At the DFT (r2SCAN) level, CoCuIn2Sn4 in C2/m shows a net magnetization of 0.0 Bohr magnetons per atom. According to DFT (r2SCAN), cubic Co3Rh12Ga in Im-3m, no. 229 has a net magnetization of 0.7 Bohr magnetons per atom. At the r2SCAN+rVV10 level, As6S5 in P1 shows a net magnetization of 0.0 Bohr magnetons per atom. At the DFT (PBEsol) level, tetragonal TiCrFe2Sb2 in I-42d, no. 122 shows a net magnetization of 0.0 Bohr magnetons per atom. At the DFT (r2SCAN) level, monoclinic MgBe19S20 in Cc, no. 9 shows a net magnetization of 0.0 Bohr magnetons per atom. At the DFT (r2SCAN) level, monoclinic Dy3Pt7Ge4 in C2/m, no. 12 (remark: 4f moments left out) shows a net magnetization of 0.0 Bohr magnetons per atom. At the DFT (r2SCAN) level, Ta13InS2 in P4/mmm shows a net magnetization of 0.0 Bohr magnetons per atom. According to DFT (r2SCAN), triclinic CsMo6S12 in P-1, no. 2 has a net magnetization of 0.0 Bohr magnetons per atom. According to DFT (r2SCAN), hexagonal Sc2MgN in P6_3/mmc, no. 194 has a net magnetization of 0.0 Bohr magnetons per atom. At the DFT (r2SCAN) level, Sc2Hf2N3 in R-3m shows a net magnetization of 0.0 Bohr magnetons per atom. According to DFT (r2SCAN), tetragonal FeGa5 in I4/mcm, no. 140 has a net magnetization of 0.3 Bohr magnetons per atom. According to DFT (r2SCAN), orthorhombic NaNpO4 in Cmmm, no. 65 has a net magnetization of 0.0 Bohr magnetons per atom.